Calculated properties

Formula, Symmetry, System, Theory, Work function [eV]
Zr₃Nb₂Ga₃, P6₃/mcm, (0001) face, r2SCAN meta-GGA, 3.61
ZrFeCo, Imma, (211) surface, r2SCAN meta-GGA, 3.97